First-principles data

Formula  Space group  System  Theory  Remark  Result
GaAlAsSb  No. 160  -  GGA-PBEsol  -  formation energy -0.23 eV/atom
Sn2Ge3SiN8  Cm  +2.4% uniaxial strain along [001], other dimensions held  PW91  -  hole mass (harmonic mean over directions) 0.835 m_e
Ge4SSe2Te  Pm  -  rev-vdW-DF2  -  volume 24.1 Å³/atom
TiSiC2  No. 160  uniaxially strained by +1.6% along [0001]  PET-OMAD-S (machine-learned potential)  -  lowest optical phonon at the zone centre (negative if imaginary) 160.4 cm⁻¹
yttrium tantalate (YTaO4)  No. 109  at the lattice parameters of ScTaO4  GGA-PBE  -  hole mass (harmonic mean over directions) 2.365 m_e
Ga3Al2P4As  No. 8  uniaxially strained by +1% along [001]  PET-MAD-S 1.6+D3(BJ) (machine-learned potential)  -  volume 20.7 Å³/atom
Ni3Ag  Fm-3m  -  LAK  doubtful: it includes the strain energy of another functional's geometry  formation energy 0.38 eV/atom
sodium tetrachloroindate (NaInCl4)  No. 166  -  PBE+D3(BJ)  doubtful  hole mass (harmonic mean over directions) 1.705 m_e
Ba2ZrHfO6  No. 225  -  HSE06@PBE  -  theoretical band gap 5.13 eV
Sc3CdC  No. 221  -  GGA-PBEsol  -  theoretical band gap 0.00 eV
ScVSn2  No. 31  spin polarization neglected  r2SCAN meta-GGA  doubtful: it includes the strain energy of another functional's geometry  energy relative to the ferromagnetic start 372.4 meV per V atom
ordered Ba0.5Sr0.5F2  No. 166  -  GGA-PBEsol  -  theoretical smallest direct gap 6.761 eV
HfZrSi2O8  Pm  -  r2SCAN meta-GGA  -  volume 10.7 Å³/atom
LaIr3  R-3m  -0.8% biaxial strain in the (0001) plane  GGA-PBE  doubtful: the average over energy may be far from the value at the Fermi level itself, and can even change the other way  density of states within about 0.4 eV of the Fermi level 0.861 states/eV per atom
ordered Ge0.75Si0.25  No. 166  (0001) plane strained biaxially by +1.5%, remaining dimensions unchanged  GFN1-xTB (tight binding)  -  theoretical smallest direct gap 0.407 eV
CdHgSeTe  No. 156  -  MACE-MPA-0 (machine-learned potential)  -  shear modulus (Hill average) 12.70 GPa; Young's modulus (Hill average) 34.10 GPa; elastic constant C11 55.51 GPa; elastic constant C12 31.54 GPa; elastic constant C13 22.87 GPa; elastic constant C33 59.57 GPa
ZrWN2  No. 174  ε_biax = -2% in the (0001) plane  GGA-PBE  -  theoretical band gap 0.00 eV
FeVO3  No. 161  -  AM05+U  -  largest spin moment on one atom 4.242 μB
Mo4SeTe7  P3m1  +1.5% biaxial strain in the (0001) plane, other dimensions held  HSE06@PBE  -  theoretical band gap 0.73 eV
rhodium silicide (RhSi)  No. 14  -  SCAN  -  density of states within about 0.2 eV of the Fermi level 0.080 states/eV per atom
SiGa  No. 216  -  GGA-PBE  -  volume 22.7 Å³/atom
NbWS2Se2  No. 187  ε_biax = +2% in the (0001) plane  GFN1-xTB (tight binding)  -  volume 17.9 Å³/atom
ordered MgS0.625Se0.375  No. 156  -  GGA-PBEsol  -  formation energy -1.33 eV/atom
Br2Cl3F3  Cm  +1.5% biaxial strain in the (001) plane  PBE+D3(BJ)  doubtful  electron effective mass 1.64 m_e
AuBiH4  No. 65  at 3 gigapascals  rev-vdW-DF2  -  longest distance from Au to its first shell of neighbours 1.922 Å; change in volume -5.286 %
ScZnInO4  No. 160  -  MACE-MPA-0 (machine-learned potential)  -  volume 13.2 Å³/atom
hafnium germanate (HfGeO4)  No. 125  -  GGA-PBEsol  -  formation energy -2.66 eV/atom
MnCoPtNi  No. 47  ε_biax = -0.75% in the (100) plane  GGA-PBEsol  -  longest distance from Pt to its first shell of neighbours 2.568 Å; strain normal to the (100) plane 0.744 %
IrSn2  Fm-3m  at 1 GPa  GGA-PBEsol  without LO-TO splitting  highest zone-center phonon 155 cm-1
MgLa6In  P4/mmm  on the lattice of MgLa6Al  GGA-PBEsol  -  density of states within about 0.2 eV of the Fermi level 1.274 states/eV per atom
T′-neodymium cuprate  -  shear strain of +5.4% between the [100] and [001] directions  SevenNet-0 (machine-learned potential)  -  energy relative to the unstrained cell 4.314 meV/atom; shear stress 1.856 GPa
WMn22B6  No. 216  -  GGA-PBE  -  formation energy -0.22 eV/atom